Calculated properties

According to vdW-DF-cx, Al2In2SeS3 [No. 12] (ordered, space group C2/m, 60% unlike pairs) (remark: doubtful: it includes the strain energy of another functional's geometry) has an energy difference ΔE with respect to the Cm arrangement having 40% dissimilar-atom pairs of -10.64 meV per atom.